Relaxed structures from a DFT study of interstitial Co in HfZrO4 (P-1)

They can include metastable forms and reference structures, such as a clean host or a free molecule. Learned potentials proposed many of the starting structures, and made any amorphous part.

A periodic cell (CoHf12O48Zr12, charge +3, atomic moments summing to 2 μB), relaxed in r2SCAN with forces of up to 0.39 eV/Å left:
73
Lattice="-6.0065 5.1987 -5.2178 -6.0416 -5.2094 -5.2139 -3.3502 0.0228 10.493" pbc="T T T"
O -8.567 -0.86 -7.032
Zr -10.333 0.112 -6.694
Hf -7.437 -2.394 -6.346
O -9.016 1.789 -6.159
O -10.933 -1.308 -5.29
O -6.373 -3.974 -5.172
O -11.325 1.271 -5.111
O -6.192 1.273 -5.068
O -8.111 -1.771 -4.417
O -8.066 3.44 -4.426
Hf -4.962 -2.821 -4.281
Hf -9.839 -2.833 -4.095
Hf -9.832 2.434 -4.104
Zr -12.039 -0.223 -3.668
Zr -6.961 -0.219 -3.69
O -8.664 0.878 -3.474
O -10.452 -1.355 -2.696
O -5.306 -1.398 -2.731
O -5.295 3.846 -2.677
O -5.853 -3.874 -2.525
O -5.804 1.346 -2.473
O -10.947 1.37 -2.466
O -2.523 -1.04 -1.826
O -7.616 -0.86 -1.787
O -7.633 4.31 -1.77
O -12.743 -0.845 -1.746
Zr -14.462 0.239 -1.494
Zr -9.364 0.218 -1.496
Zr -4.301 0.236 -1.489
Hf -6.474 -2.393 -1.064
Hf -6.479 2.795 -1.044
O -8.173 -3.464 -0.778
O -8.195 1.742 -0.77
O -3.064 1.7 -0.814
O -10 -1.261 -0.079
O -4.874 -1.281 -0.101
O -5.383 1.269 0.143
O -10.51 1.289 0.159
O -7.187 -1.733 0.836
O -7.208 3.471 0.845
O -12.315 -1.701 0.88
Hf -8.903 -2.785 1.107
Hf -8.91 2.405 1.126
Zr -11.081 -0.234 1.549
Zr -6.022 -0.205 1.56
Zr -0.917 -0.229 1.562
O -7.753 -4.302 1.835
O -2.635 0.862 1.817
O -7.778 0.867 1.853
O -12.862 1.031 1.878
O -4.441 -1.359 2.528
O -9.575 -1.336 2.539
O -9.524 3.886 2.593
O -10.089 -3.837 2.743
Co -12.346 2.601 2.661
O -10.104 1.417 2.787
O -4.933 1.364 2.759
O -6.72 -0.86 3.545
Zr -3.344 0.233 3.732
Zr -8.426 0.228 3.756
Hf -5.554 -2.423 4.167
Hf -5.546 2.842 4.159
Hf -10.417 2.833 4.355
O -7.322 -3.422 4.486
O -7.278 1.785 4.477
O -9.192 -1.265 5.133
O -4.057 -1.263 5.177
O -9.006 3.986 5.243
O -4.45 1.317 5.353
O -6.359 -1.791 6.223
Hf -7.946 2.402 6.411
Zr -5.045 -0.102 6.76
O -6.817 0.861 7.092

A periodic cell (CoHf12O48Zr12, charge +3, atomic moments summing to 3.8 μB), relaxed in r2SCAN with forces of up to 0.38 eV/Å left:
73
Lattice="-6.0065 5.1987 -5.2178 -6.0416 -5.2094 -5.2139 -3.3502 0.0228 10.493" pbc="T T T"
O -8.54 -0.827 -7.007
Zr -10.336 0.092 -6.716
Hf -7.417 -2.379 -6.34
O -9.079 1.824 -6.169
O -10.923 -1.316 -5.294
O -6.364 -3.972 -5.174
O -11.317 1.264 -5.112
O -6.201 1.275 -5.094
O -8.084 -1.782 -4.405
O -8.042 3.418 -4.404
Hf -4.945 -2.859 -4.269
Hf -9.824 -2.828 -4.103
Hf -9.823 2.42 -4.096
Zr -12.029 -0.23 -3.675
Zr -6.934 -0.222 -3.686
O -8.643 0.861 -3.479
O -10.436 -1.359 -2.703
O -5.236 -1.441 -2.713
O -5.295 3.812 -2.673
O -5.867 -3.885 -2.521
O -5.779 1.314 -2.481
O -10.926 1.37 -2.479
O -2.431 -0.952 -1.777
O -7.581 -0.863 -1.789
O -7.618 4.31 -1.759
O -12.711 -0.827 -1.731
Zr -9.35 0.205 -1.505
Zr -4.241 0.21 -1.484
Zr -14.433 0.254 -1.5
Hf -6.45 -2.399 -1.057
Hf -6.458 2.774 -1.049
O -8.163 -3.456 -0.783
O -8.184 1.738 -0.782
O -3.065 1.741 -0.836
O -9.993 -1.267 -0.086
O -4.857 -1.283 -0.083
O -10.502 1.28 0.13
O -5.367 1.261 0.14
O -7.177 -1.726 0.839
O -7.19 3.457 0.844
O -12.284 -1.767 0.897
Hf -8.896 -2.774 1.105
Hf -8.907 2.416 1.103
Zr -11.113 -0.238 1.523
Zr -6.018 -0.197 1.559
Zr -0.909 -0.227 1.575
O -7.734 -4.298 1.825
O -2.638 0.844 1.803
O -12.928 0.9 1.803
O -7.814 0.867 1.857
O -4.44 -1.357 2.531
O -9.574 -1.308 2.54
Co -12.234 2.527 2.638
O -9.464 3.898 2.59
O -10.059 -3.811 2.74
O -10.222 1.491 2.743
O -4.928 1.362 2.757
O -6.717 -0.841 3.545
Zr -3.328 0.237 3.735
Zr -8.424 0.218 3.751
Hf -5.538 -2.414 4.151
Hf -5.537 2.827 4.156
Hf -10.388 2.9 4.369
O -7.314 -3.388 4.467
O -7.288 1.794 4.458
O -9.16 -1.266 5.15
O -4.042 -1.261 5.174
O -8.974 4.002 5.256
O -4.434 1.314 5.352
O -6.276 -1.827 6.232
Hf -7.936 2.375 6.41
Zr -5.014 -0.095 6.784
O -6.814 0.82 7.063

A periodic cell (CoHf12O48Zr12, charge +1), relaxed in r2SCAN with forces of up to 0.25 eV/Å left:
73
Lattice="-6.0065 5.1987 -5.2178 -6.0416 -5.2094 -5.2139 -3.3502 0.0228 10.493" pbc="T T T"
O -8.537 -0.863 -7.017
Zr -10.276 0.221 -6.721
Hf -7.419 -2.412 -6.307
Hf -7.37 2.811 -6.292
O -9.101 1.759 -6.025
O -10.927 -1.285 -5.316
O -6.282 -3.949 -5.098
O -11.399 1.274 -5.077
O -6.311 1.278 -5.137
O -8.15 -1.766 -4.402
O -8.107 3.454 -4.393
Hf -9.856 -2.823 -4.112
Hf -9.834 2.388 -4.109
Zr -12.049 -0.234 -3.671
Zr -6.948 -0.236 -3.706
O -8.662 0.867 -3.423
O -10.469 -1.372 -2.694
O -5.333 -1.357 -2.726
O -5.325 3.841 -2.715
O -5.853 -3.84 -2.483
O -5.799 1.347 -2.51
O -10.957 1.357 -2.464
O -7.633 -0.874 -1.775
O -2.473 -0.846 -1.783
O -7.624 4.329 -1.764
O -12.758 -0.895 -1.724
Zr -9.366 0.222 -1.496
Zr -4.248 0.182 -1.516
Zr -14.46 0.225 -1.427
Hf -6.461 -2.385 -1.065
Hf -6.45 2.811 -1.072
O -8.165 -3.446 -0.774
O -8.175 1.74 -0.787
O -3.093 1.738 -0.835
O -10.04 -1.261 -0.082
O -4.888 -1.269 -0.095
O -10.512 1.296 0.131
O -5.39 1.268 0.134
O -7.19 3.451 0.835
O -12.378 -1.768 0.855
O -7.19 -1.724 0.865
Hf -8.897 -2.794 1.128
Hf -8.919 2.394 1.108
Zr -11.219 -0.213 1.524
Zr -0.911 -0.223 1.531
Zr -6.026 -0.181 1.557
O -7.775 -4.338 1.845
O -12.927 0.894 1.822
O -7.795 0.865 1.832
O -2.645 0.87 1.806
O -9.619 -1.346 2.51
O -4.482 -1.347 2.547
O -9.484 3.829 2.582
O -10.155 1.4 2.723
O -10.049 -3.833 2.803
O -4.943 1.354 2.768
O -6.796 -0.831 3.56
Zr -8.676 0.204 3.659
Zr -3.328 0.236 3.742
Hf -5.541 -2.397 4.18
Hf -5.532 2.815 4.176
O -7.289 -3.428 4.469
O -7.265 1.666 4.476
O -9.238 -1.294 5.14
O -3.966 -1.275 5.169
O -9.119 3.923 5.18
Co -6.833 -0.016 5.279
O -4.386 1.323 5.391
O -6.346 -1.677 6.076
Hf -8.097 -2.798 6.356
Hf -8.09 2.415 6.352
Zr -4.956 -0.168 6.862
O -6.847 0.833 6.978

A periodic cell (CoHf12O48Zr12, charge +1, atomic moments summing to 2 μB), relaxed in r2SCAN with forces of up to 0.12 eV/Å left:
73
Lattice="-6.0065 5.1987 -5.2178 -6.0416 -5.2094 -5.2139 -3.3502 0.0228 10.493" pbc="T T T"
O -8.543 -0.868 -7.027
Zr -10.285 0.187 -6.722
Hf -7.401 -2.392 -6.336
Hf -7.182 2.804 -6.159
O -9.001 1.713 -5.987
O -10.921 -1.281 -5.298
O -6.343 -3.961 -5.158
O -11.366 1.281 -5.102
O -6.207 1.27 -5.069
O -8.1 -1.758 -4.401
O -8.056 3.44 -4.357
Hf -9.83 -2.816 -4.099
Hf -9.812 2.392 -4.102
Zr -12.04 -0.221 -3.672
Zr -6.933 -0.224 -3.678
O -8.645 0.871 -3.405
O -10.452 -1.355 -2.693
O -5.309 -1.375 -2.725
O -5.3 3.838 -2.681
O -5.866 -3.857 -2.512
O -10.949 1.362 -2.466
O -5.809 1.351 -2.466
O -7.62 -0.864 -1.769
O -12.748 -0.855 -1.742
O -2.469 -0.883 -1.745
O -7.614 4.337 -1.748
Zr -14.49 0.224 -1.493
Zr -9.364 0.225 -1.481
Zr -4.25 0.235 -1.483
Hf -6.468 -2.393 -1.064
Hf -6.457 2.812 -1.047
O -8.191 -3.449 -0.788
O -8.183 1.748 -0.77
O -3.067 1.757 -0.811
O -10.018 -1.27 -0.079
O -4.874 -1.283 -0.096
O -5.365 1.278 0.143
O -10.51 1.292 0.159
O -7.201 -1.739 0.834
O -12.315 -1.751 0.875
O -7.191 3.458 0.853
Hf -8.926 -2.804 1.112
Hf -8.915 2.403 1.128
Zr -11.133 -0.227 1.545
Zr -6.021 -0.216 1.545
Zr -0.892 -0.214 1.559
O -7.769 -4.328 1.812
O -12.917 0.887 1.805
O -7.765 0.874 1.833
O -2.634 0.865 1.807
O -4.435 -1.352 2.53
O -9.574 -1.342 2.53
O -9.516 3.867 2.577
O -10.084 -3.829 2.746
Co -12.363 2.609 2.667
O -10.079 1.385 2.787
O -4.931 1.363 2.757
O -6.739 -0.86 3.469
Zr -8.452 0.232 3.741
Zr -3.342 0.23 3.736
Hf -5.573 -2.383 4.166
Hf -5.553 2.825 4.163
O -7.328 -3.428 4.421
O -7.285 1.768 4.464
O -9.176 -1.26 5.133
O -4.018 -1.273 5.166
O -9.04 3.971 5.223
O -4.462 1.289 5.362
O -6.381 -1.705 6.052
Hf -8.201 -2.794 6.225
Hf -7.982 2.401 6.401
Zr -5.098 -0.178 6.786
O -6.84 0.876 7.09

A periodic cell (CoHf12O48Zr12, charge -1), relaxed in r2SCAN with forces of up to 0.17 eV/Å left:
73
Lattice="-6.0065 5.1987 -5.2178 -6.0416 -5.2094 -5.2139 -3.3502 0.0228 10.493" pbc="T T T"
O -8.547 -0.825 -7.026
Zr -10.275 0.248 -6.711
Hf -7.39 -2.375 -6.349
Hf -7.338 2.832 -6.281
O -9.052 1.759 -6.005
O -10.939 -1.246 -5.296
O -6.456 -3.819 -5.173
O -11.375 1.313 -5.074
O -6.282 1.278 -5.102
O -8.157 -1.694 -4.439
O -8.074 3.489 -4.413
Hf -9.838 -2.795 -4.128
Hf -9.794 2.415 -4.114
Zr -12.052 -0.2 -3.676
Zr -6.937 -0.237 -3.696
O -8.651 0.901 -3.4
O -5.363 -1.38 -2.73
O -10.458 -1.338 -2.704
O -5.332 3.768 -2.648
O -5.84 1.312 -2.474
O -10.962 1.381 -2.46
O -5.863 -3.835 -2.441
O -12.761 -0.881 -1.787
O -7.662 -0.871 -1.777
O -2.506 -0.873 -1.79
O -7.625 4.348 -1.774
Zr -9.386 0.244 -1.487
Zr -4.241 0.209 -1.507
Zr -14.466 0.281 -1.435
Hf -6.478 -2.365 -1.06
Hf -6.466 2.822 -1.056
O -8.195 -3.441 -0.772
O -8.183 1.756 -0.783
O -3.104 1.787 -0.85
O -10.037 -1.257 -0.098
O -4.901 -1.259 -0.098
O -10.494 1.325 0.138
O -5.378 1.298 0.134
O -7.227 -1.712 0.842
O -7.209 3.483 0.83
O -12.303 -1.838 0.911
Co -13.642 -0.342 0.936
Hf -8.957 -2.804 1.123
Hf -8.932 2.422 1.123
Zr -6.037 -0.192 1.538
Zr -0.83 -0.157 1.528
Zr -11.143 -0.176 1.558
O -7.765 -4.297 1.814
O -7.769 0.9 1.812
O -2.624 0.934 1.81
O -12.799 1.044 1.897
O -9.553 -1.331 2.538
O -4.436 -1.325 2.512
O -9.554 3.871 2.561
O -10.109 -3.81 2.728
O -4.942 1.39 2.743
O -10.05 1.394 2.78
O -6.711 -0.774 3.465
Zr -8.486 0.245 3.743
Zr -3.33 0.253 3.712
Hf -5.584 -2.33 4.166
Hf -5.563 2.824 4.157
O -7.372 -3.253 4.328
O -7.309 1.774 4.457
O -9.171 -1.221 5.147
O -3.989 -1.243 5.143
O -9.05 3.954 5.207
O -4.478 1.293 5.345
O -6.336 -1.711 6.051
Hf -8.116 -2.834 6.272
Hf -8.054 2.315 6.392
Zr -5.127 -0.217 6.775
O -6.884 0.829 7.059

A periodic cell (CoHf12O48Zr12, atomic moments summing to 1.1 μB), relaxed in r2SCAN with forces of up to 0.19 eV/Å left:
73
Lattice="-6.0065 5.1987 -5.2178 -6.0416 -5.2094 -5.2139 -3.3502 0.0228 10.493" pbc="T T T"
O -8.532 -0.81 -7.014
Zr -10.26 0.265 -6.685
Hf -7.402 -2.37 -6.336
Hf -7.347 2.829 -6.289
O -9.058 1.766 -5.999
O -10.944 -1.245 -5.318
O -6.444 -3.828 -5.184
O -11.379 1.308 -5.064
O -6.275 1.27 -5.106
O -8.16 -1.697 -4.431
O -8.074 3.485 -4.412
Hf -9.854 -2.794 -4.129
Hf -9.802 2.421 -4.103
Zr -12.058 -0.189 -3.66
Zr -6.944 -0.233 -3.696
O -8.653 0.903 -3.396
O -5.26 3.849 -2.751
O -5.365 -1.36 -2.722
O -10.483 -1.334 -2.701
O -5.842 -3.83 -2.454
O -10.962 1.382 -2.456
O -5.833 1.359 -2.479
O -7.661 -0.866 -1.777
O -2.502 -0.864 -1.791
O -7.602 4.351 -1.786
O -12.779 -0.831 -1.71
Zr -9.378 0.249 -1.485
Zr -4.244 0.213 -1.503
Hf -6.478 -2.362 -1.061
Hf -6.463 2.833 -1.064
O -8.192 -3.449 -0.781
O -8.172 1.765 -0.777
O -3.105 1.792 -0.847
O -10.027 -1.259 -0.09
O -4.9 -1.26 -0.095
O -5.383 1.297 0.131
O -10.488 1.305 0.151
O -7.229 -1.717 0.834
O -7.197 3.483 0.844
O -12.276 -1.826 0.927
Co -13.666 -0.364 0.948
Hf -8.958 -2.798 1.1
Hf -8.919 2.417 1.122
Zr -6.036 -0.197 1.536
Zr -0.872 -0.152 1.511
Zr -11.079 -0.182 1.595
O -7.785 -4.301 1.817
O -7.766 0.893 1.821
O -2.634 0.931 1.804
O -12.779 1.033 1.894
O -9.543 -1.335 2.547
O -4.436 -1.324 2.517
O -9.562 3.875 2.539
O -10.126 -3.8 2.714
O -4.944 1.387 2.743
O -10.041 1.39 2.786
O -6.73 -0.823 3.461
Zr -8.549 -4.909 3.721
Zr -3.341 0.247 3.71
Zr -8.473 0.237 3.751
Hf -5.588 -2.352 4.173
Hf -5.559 2.833 4.154
O -7.344 -3.371 4.4
O -7.292 1.77 4.46
O -3.998 -1.256 5.136
O -9.166 -1.236 5.154
O -9.075 3.956 5.159
O -4.481 1.29 5.334
O -6.348 -1.713 6.048
Hf -8.116 -2.814 6.302
Hf -8.047 2.294 6.372
Zr -5.142 -0.221 6.758
O -6.891 0.823 7.054

A periodic cell (CoHf12O48Zr12, charge +2, atomic moments summing to 1 μB), relaxed in r2SCAN with forces of up to 0.13 eV/Å left:
73
Lattice="-6.0065 5.1987 -5.2178 -6.0416 -5.2094 -5.2139 -3.3502 0.0228 10.493" pbc="T T T"
O -8.553 -0.868 -7.023
Zr -10.308 0.155 -6.709
Hf -7.417 -2.397 -6.338
Hf -7.126 2.803 -6.164
O -9.016 1.778 -6.109
O -10.924 -1.295 -5.296
O -6.354 -3.966 -5.161
O -11.341 1.276 -5.108
O -6.204 1.273 -5.071
O -8.105 -1.769 -4.409
O -8.056 3.438 -4.393
Hf -9.835 -2.827 -4.098
Hf -9.82 2.421 -4.112
Zr -12.037 -0.222 -3.671
Zr -6.951 -0.221 -3.689
O -8.665 0.872 -3.453
O -10.452 -1.356 -2.694
O -5.326 -1.376 -2.729
O -5.295 3.85 -2.683
O -5.857 -3.861 -2.518
O -10.953 1.369 -2.463
O -5.81 1.353 -2.472
O -2.516 -0.984 -1.809
O -7.627 -0.859 -1.778
O -7.622 4.326 -1.758
O -12.745 -0.849 -1.746
Zr -14.476 0.23 -1.491
Zr -9.368 0.222 -1.489
Zr -4.279 0.236 -1.493
Hf -6.477 -2.389 -1.066
Hf -6.466 2.807 -1.046
O -8.183 -3.456 -0.783
O -8.189 1.747 -0.773
O -3.061 1.716 -0.812
O -10.009 -1.264 -0.077
O -4.878 -1.281 -0.101
O -5.373 1.273 0.141
O -10.506 1.289 0.162
O -7.194 -1.738 0.838
O -7.199 3.464 0.849
O -12.32 -1.712 0.877
Hf -8.917 -2.798 1.111
Hf -8.907 2.399 1.129
Zr -11.104 -0.229 1.556
Zr -6.016 -0.212 1.553
Zr -0.905 -0.221 1.557
O -7.762 -4.318 1.823
O -7.76 0.866 1.842
O -2.635 0.862 1.813
O -12.869 0.984 1.867
O -4.432 -1.359 2.526
O -9.572 -1.344 2.537
O -9.523 3.871 2.584
O -10.089 -3.841 2.748
Co -12.362 2.609 2.667
O -10.066 1.388 2.789
O -4.932 1.364 2.757
O -6.718 -0.858 3.52
Zr -3.346 0.231 3.735
Zr -8.434 0.23 3.752
Hf -5.565 -2.412 4.175
Hf -5.548 2.835 4.162
O -7.33 -3.423 4.454
O -7.282 1.781 4.471
O -9.18 -1.263 5.135
O -4.041 -1.268 5.174
O -9.028 3.977 5.228
O -4.46 1.303 5.359
Hf -8.255 -2.792 6.232
O -6.363 -1.774 6.173
Hf -7.966 2.406 6.403
Zr -5.073 -0.147 6.774
O -6.831 0.873 7.085

A periodic cell (CoHf12O48Zr12, charge +2, atomic moments summing to 2.9 μB), relaxed in r2SCAN with forces of up to 0.23 eV/Å left:
73
Lattice="-6.0065 5.1987 -5.2178 -6.0416 -5.2094 -5.2139 -3.3502 0.0228 10.493" pbc="T T T"
O -8.56 -0.866 -7.027
Zr -10.315 0.139 -6.7
Hf -7.422 -2.389 -6.343
O -9.017 1.75 -6.056
Hf -7.123 2.815 -6.134
O -10.928 -1.299 -5.29
O -6.362 -3.969 -5.17
O -11.352 1.27 -5.103
O -6.2 1.272 -5.065
O -8.101 -1.765 -4.405
O -8.056 3.436 -4.375
Hf -9.832 -2.825 -4.096
Hf -9.818 2.403 -4.106
Zr -12.043 -0.223 -3.668
Zr -6.939 -0.225 -3.68
O -8.648 0.868 -3.433
O -10.451 -1.355 -2.693
O -5.274 -1.405 -2.728
O -5.296 3.836 -2.676
O -5.857 -3.867 -2.515
O -5.801 1.339 -2.467
O -10.946 1.366 -2.466
O -7.605 -0.862 -1.777
O -2.48 -0.944 -1.773
O -7.617 4.326 -1.753
O -12.749 -0.85 -1.745
Zr -14.481 0.231 -1.5
Zr -9.363 0.221 -1.489
Zr -4.259 0.231 -1.482
Hf -6.467 -2.396 -1.062
Hf -6.466 2.796 -1.045
O -8.183 -3.452 -0.785
O -8.189 1.746 -0.771
O -3.069 1.737 -0.81
O -10.011 -1.262 -0.08
O -4.874 -1.284 -0.094
O -5.372 1.271 0.144
O -10.51 1.293 0.157
O -7.195 -1.736 0.835
O -7.2 3.46 0.85
O -12.313 -1.731 0.875
Hf -8.917 -2.788 1.109
Hf -8.917 2.406 1.126
Zr -11.123 -0.224 1.545
Zr -6.021 -0.211 1.553
Zr -0.901 -0.221 1.565
O -7.766 -4.317 1.817
O -12.904 0.946 1.832
O -7.782 0.87 1.841
O -2.633 0.861 1.811
O -4.438 -1.357 2.53
O -9.582 -1.331 2.532
O -9.524 3.877 2.581
O -10.087 -3.828 2.74
Co -12.36 2.609 2.665
O -10.116 1.416 2.79
O -4.932 1.364 2.757
O -6.735 -0.856 3.499
Zr -8.445 0.234 3.744
Zr -3.34 0.233 3.731
Hf -5.566 -2.394 4.169
Hf -5.551 2.833 4.159
O -7.329 -3.424 4.438
O -7.284 1.776 4.468
O -9.184 -1.262 5.13
O -4.032 -1.261 5.168
O -9.021 3.979 5.236
O -4.455 1.308 5.354
O -6.365 -1.742 6.12
Hf -8.26 -2.805 6.201
Hf -7.961 2.398 6.408
Zr -5.067 -0.13 6.765
O -6.823 0.873 7.091

A periodic cell (CoHf12O48Zr12, charge +4, atomic moments summing to 2.9 μB), relaxed in r2SCAN with forces of up to 0.35 eV/Å left:
73
Lattice="-6.0065 5.1987 -5.2178 -6.0416 -5.2094 -5.2139 -3.3502 0.0228 10.493" pbc="T T T"
O -8.568 -0.825 -7.02
Zr -10.368 0.076 -6.711
Hf -7.442 -2.379 -6.346
O -9.067 1.824 -6.231
O -10.943 -1.318 -5.293
O -6.393 -3.983 -5.183
O -11.295 1.273 -5.12
O -6.202 1.275 -5.081
O -8.068 3.418 -4.453
O -8.104 -1.779 -4.415
Hf -5.011 -2.853 -4.28
Hf -9.84 -2.831 -4.095
Hf -9.842 2.442 -4.079
Zr -12.038 -0.229 -3.673
Zr -6.96 -0.217 -3.691
O -8.659 0.874 -3.493
O -10.449 -1.355 -2.701
O -5.258 -1.435 -2.71
O -5.309 3.828 -2.679
O -5.877 -3.895 -2.533
O -5.799 1.327 -2.479
O -10.938 1.369 -2.473
O -2.501 -1.034 -1.809
O -7.595 -0.863 -1.794
O -7.65 4.289 -1.782
O -12.731 -0.836 -1.743
Zr -9.358 0.202 -1.502
Zr -4.301 0.235 -1.475
Zr -14.443 0.25 -1.499
Hf -6.469 -2.4 -1.057
Hf -6.488 2.779 -1.044
O -8.163 -3.472 -0.772
O -8.203 1.734 -0.77
O -3.071 1.715 -0.831
O -9.997 -1.261 -0.081
O -4.864 -1.282 -0.086
O -10.519 1.289 0.147
O -5.386 1.268 0.144
O -7.181 -1.725 0.834
O -7.219 3.48 0.837
O -12.311 -1.711 0.896
Hf -8.895 -2.77 1.108
Hf -8.914 2.411 1.119
Zr -11.082 -0.229 1.536
Zr -6.028 -0.193 1.565
Zr -0.939 -0.238 1.565
O -7.732 -4.279 1.848
O -2.651 0.848 1.809
O -7.794 0.871 1.86
O -12.881 1.034 1.868
O -4.447 -1.358 2.536
O -9.583 -1.317 2.543
O -9.502 3.905 2.598
O -10.075 -3.819 2.744
Co -12.357 2.606 2.667
O -4.936 1.364 2.764
O -10.14 1.451 2.769
O -6.724 -0.862 3.559
Zr -3.345 0.239 3.737
Zr -8.424 0.224 3.756
Hf -5.542 -2.433 4.143
Hf -5.545 2.839 4.159
Hf -10.368 2.866 4.349
O -7.315 -3.406 4.517
O -7.283 1.79 4.478
O -9.182 -1.266 5.145
O -4.087 -1.264 5.184
O -8.988 3.995 5.25
O -4.44 1.326 5.357
O -6.314 -1.819 6.296
Hf -7.94 2.387 6.412
Zr -5.013 -0.068 6.776
O -6.815 0.831 7.084

A periodic cell (CoHf12O48Zr12, charge +5, atomic moments summing to 1.9 μB), relaxed in r2SCAN with forces of up to 0.28 eV/Å left:
73
Lattice="-6.0065 5.1987 -5.2178 -6.0416 -5.2094 -5.2139 -3.3502 0.0228 10.493" pbc="T T T"
O -8.546 -0.823 -7.025
Zr -10.343 0.071 -6.705
Hf -7.428 -2.386 -6.344
O -9.116 1.843 -6.224
Hf -7.025 2.9 -6.088
O -10.923 -1.323 -5.294
O -6.366 -3.979 -5.182
O -11.299 1.27 -5.114
O -6.209 1.268 -5.15
O -8.095 -1.78 -4.422
O -8.061 3.439 -4.43
Hf -4.977 -2.858 -4.264
Hf -9.826 -2.832 -4.108
Hf -9.84 2.442 -4.087
Zr -12.01 -0.229 -3.672
Zr -6.955 -0.218 -3.705
O -8.637 0.873 -3.51
O -5.202 -1.473 -2.693
O -10.422 -1.363 -2.703
O -5.293 3.813 -2.674
O -5.859 -3.906 -2.528
O -5.772 1.303 -2.509
O -10.902 1.361 -2.492
O -2.456 -1.061 -1.832
O -7.559 -0.871 -1.805
O -7.64 4.288 -1.776
O -12.701 -0.834 -1.741
Zr -14.422 0.245 -1.499
Zr -9.334 0.184 -1.513
Zr -4.268 0.206 -1.492
Hf -6.44 -2.413 -1.051
Hf -6.45 2.771 -1.07
O -8.143 -3.477 -0.762
O -8.17 1.734 -0.791
O -3.056 1.702 -0.84
O -9.98 -1.281 -0.087
O -4.863 -1.275 -0.075
O -10.484 1.26 0.099
O -5.386 1.26 0.13
O -7.184 -1.7 0.84
O -7.191 3.478 0.818
O -12.295 -1.737 0.893
Hf -8.888 -2.769 1.108
Hf -8.897 2.462 1.054
Zr -11.089 -0.26 1.502
Zr -6.022 -0.182 1.549
Zr -0.91 -0.214 1.582
O -2.632 0.862 1.82
O -12.874 0.996 1.846
O -7.697 -4.263 1.851
O -7.941 0.883 1.918
O -4.457 -1.349 2.52
O -9.578 -1.28 2.559
O -10.545 1.669 2.633
Co -12.207 2.515 2.635
O -9.434 3.911 2.6
O -10.049 -3.81 2.734
O -4.946 1.359 2.743
O -6.67 -0.856 3.584
Zr -3.338 0.241 3.726
Zr -8.331 0.153 3.814
Hf -5.502 -2.468 4.139
Hf -5.527 2.826 4.15
O -7.29 -3.397 4.502
O -7.261 1.778 4.482
O -9.162 -1.282 5.166
O -4.065 -1.269 5.172
O -4.423 1.313 5.347
O -8.962 4.005 5.272
O -6.274 -1.859 6.292
Hf -7.924 2.373 6.408
Zr -4.992 -0.082 6.781
O -6.797 0.809 7.068

A periodic cell (CoHf12O48Zr12, charge +5, atomic moments summing to 3.7 μB), relaxed in r2SCAN with forces of up to 0.42 eV/Å left:
73
Lattice="-6.0065 5.1987 -5.2178 -6.0416 -5.2094 -5.2139 -3.3502 0.0228 10.493" pbc="T T T"
O -8.551 -0.838 -7.024
Zr -10.342 0.066 -6.713
Hf -7.425 -2.388 -6.346
O -9.052 1.818 -6.238
O -10.93 -1.326 -5.294
O -6.373 -3.977 -5.177
O -11.277 1.27 -5.125
O -6.19 1.274 -5.092
O -8.098 -1.772 -4.409
O -8.049 3.427 -4.442
Hf -4.985 -2.846 -4.269
Hf -9.828 -2.834 -4.101
Hf -9.826 2.442 -4.082
Zr -12.01 -0.224 -3.681
Zr -6.937 -0.214 -3.696
O -8.643 0.875 -3.486
O -10.436 -1.358 -2.704
O -5.276 -1.427 -2.719
O -5.3 3.82 -2.678
O -5.85 -3.898 -2.531
O -5.784 1.316 -2.484
O -10.932 1.372 -2.488
O -2.48 -1.057 -1.824
O -7.602 -0.879 -1.781
O -12.717 -0.83 -1.753
O -7.641 4.285 -1.763
Zr -9.367 0.197 -1.51
Zr -4.273 0.22 -1.487
Zr -14.434 0.252 -1.498
Hf -6.43 -2.407 -1.067
Hf -6.453 2.765 -1.055
O -8.137 -3.482 -0.775
O -8.181 1.729 -0.779
O -3.051 1.701 -0.827
O -9.986 -1.27 -0.087
O -4.849 -1.287 -0.091
O -10.506 1.282 0.124
O -5.375 1.262 0.136
O -7.175 -1.722 0.83
O -7.212 3.479 0.831
O -12.295 -1.728 0.886
Hf -8.902 -2.764 1.105
Hf -8.926 2.423 1.108
Zr -11.078 -0.24 1.522
Zr -6.009 -0.187 1.562
Zr -0.908 -0.228 1.563
O -7.715 -4.277 1.818
O -7.803 0.875 1.846
O -2.625 0.858 1.824
O -12.865 1.006 1.849
O -4.437 -1.356 2.531
O -9.566 -1.306 2.539
Co -12.266 2.551 2.649
O -9.475 3.913 2.595
O -10.057 -3.815 2.736
O -10.193 1.485 2.739
O -4.929 1.361 2.751
O -6.712 -0.849 3.557
Zr -3.351 0.231 3.732
Zr -8.419 0.207 3.758
Hf -5.534 -2.438 4.136
Hf -5.537 2.834 4.15
Hf -10.346 2.882 4.36
O -7.308 -3.396 4.495
O -7.282 1.793 4.454
O -9.171 -1.269 5.143
O -4.075 -1.269 5.18
O -4.427 1.322 5.343
O -8.964 4.005 5.254
O -6.29 -1.84 6.296
Hf -7.925 2.383 6.409
Zr -5.003 -0.072 6.773
O -6.803 0.822 7.071
